With r²SCAN+D4, we obtain for a nitrogen atom occupying an oxygen lattice site (site 1 of 3) in orthorhombic SiO2 (Pnnm, no. 58) (6.25% N doping) a net spin moment of the cell of 1 μB and a largest spin moment on one atom of 0.612 μB.

With hybrid DFT (HSE06), we obtain for a neutral ruthenium vacancy (next to 2 Ir and 10 Ru) in hexagonal Ru5Ir (P-62m, no. 189) (simulation box of 36 atoms) a density of states within about 0.4 eV of the Fermi level of 0.679 states/eV per atom.

Calculations on hexagonal InGaS3 (P6_1, no. 169) with DFT-LDA (remark: doubtful: it includes the strain energy of another functional's geometry) yield a formation energy of -0.71 eV/atom.

Calculations on the (10-11) surface of ScVO3 (R-3) (8.5 Å film) with DFT (PBEsol) yield a magnetic moment of 0.40 μB/atom.

With hybrid DFT (HSE06), we obtain for CdHg3Zn4S8 (P3m1) a calculated widest gap near the Fermi level of 1.274 eV and a calculated gap between filled and empty levels of 1.274 eV.

Calculations on a (10-10)-oriented surface of hexagonal MnCoGe (P-62m, no. 189) (slab thickness = 5.3 Å) with DFT (r2SCAN) yield a work function of 4.33 eV.

With DFT (PBEsol), we obtain for monoclinic CaMg6Cu6 (C2/m, no. 12) a density of states within about 0.4 eV of the Fermi level of 0.417 states/eV per atom.

Calculations on a (100)-oriented surface of orthorhombic Ba4AsBr5 (Immm, no. 71) (slab thickness = 9.7 Å) with HSE03 yield an ionization potential of 3.43 eV.

Calculations on HoCd2 (P6/mmm) with GAM yield a magnetic moment of 1.16 μB/atom.

Calculations on a zirconium atom occupying a lanthanum lattice site in orthorhombic LaCuO3 (Ama2, no. 40) (1 out of 8) with DFT (r2SCAN) yield a net spin moment of the cell of 1 μB and a largest spin moment on one atom of 0.275 μB.

With DFT (PBEsol), we obtain for a neutral Ti vacancy (site 3 of 4) in Ti9VSi6 (P312) (32-atom cell) a density of states within about 0.4 eV of the Fermi level of 0.727 states/eV per atom.

Calculations on a (110)-oriented surface of monoclinic SrN (C2/m, no. 12) (slab thickness = 9.0 Å) with r²SCAN+rVV10 yield a density of states within about 0.2 eV of the Fermi level of 0.767 states/eV per atom.

With HSEsol, we obtain for a (001)-oriented surface of scheelite-type RbO4I (slab thickness = 6.5 Å) an electron affinity of 4.07 eV.

With hybrid DFT (HSE06), we obtain for Te substituting for Cu (site 2 of 2) in Cu3AsS4 (Pmn21) (1 in 12) (remark: doubtful: it includes the strain energy of another functional's geometry) a substitution energy of 3.70 eV.

With DFT (PBEsol), we obtain for tetragonal PtNi4Cu4 (I4/mmm, no. 139) a volume of 11.3 Å³/atom.

Calculations on Mn substituting for Ir in NiAs-type IrSn (P63/mmc) (8.33% Mn) with PBEsol+DMFT yield a largest lasting moment of a d shell in the paramagnet of 3.492 μB and a largest instantaneous moment of a d shell of 3.634 μB.

With hybrid DFT (HSE06), we obtain for a (001)-oriented surface of pyrite-type GeN2 (slab thickness = 4.7 Å) a mean distance to the nearest neighbour of 1.605 Å, a distance between the film's outermost nuclei of 3.256 Å and a shortest distance between two atoms of 1.456 Å.

With DFT (r2SCAN), we obtain for the (010) surface of In2B2PAs3 (Cm) (7.5 Å film) a mean distance to the nearest neighbour of 2.166 Å, a distance between the film's outermost nuclei of 6.788 Å and a shortest distance between two atoms of 1.924 Å.

Calculations on a (11-20)-oriented surface of hexagonal Au3Zn (P-6m2, no. 187) (slab thickness = 8.7 Å) with HSEsol yield a calculated band gap of 0.00 eV.

With DFT (r2SCAN), we obtain for a phosphorus atom occupying a selenium lattice site in tetragonal MgAl2Se4 (P-42m, no. 111) (1 out of 16) (remark: doubtful) a calculated widest gap near the Fermi level of 1.312 eV.

With PET-OMAD-S (machine-learned potential), we obtain for a neutral copper vacancy in tetragonal PdCuAl2 (P4/mmm, no. 123) (32 atoms per supercell, pure elements as reference) a formation energy of 0.49 eV.

With DFT (PBEsol), we obtain for a lithium atom occupying a cobalt lattice site in A15 V3Co (1 out of 8) a density of states within about 0.4 eV of the Fermi level of 1.064 states/eV per atom.

With rVV10, we obtain for a vanadium atom occupying a gallium lattice site in beta-GaSe (P6_3/mmc, no. 194) (1 out of 16) a net spin moment of the cell of 2 μB and a largest spin moment on one atom of 1.749 μB.

Calculations on neutral tin on the copper site (site 1 of 3) in triclinic AuCuSn2 (P1, no. 1) (simulation box of 24 atoms) with hybrid DFT (HSE06) yield a density of states within about 0.4 eV of the Fermi level of 0.331 states/eV per atom.